DFT results

monoclinic NbWMo2C2 (P21, #4), (001) surface, film thickness 18.2 Å / r²SCAN / average nearest-neighbor distance 2.094 Å / z_max − z_min of the slab's atomic positions 16.78 Å / shortest interatomic distance d_min 2.009 Å
CrFeCo2 (I-4m2), (100) surface, 3.5 Å film / GGA-PBEsol / average nearest-neighbor distance 2.341 Å / z_max − z_min of the slab's atomic positions 2.654 Å / shortest interatomic distance d_min 2.223 Å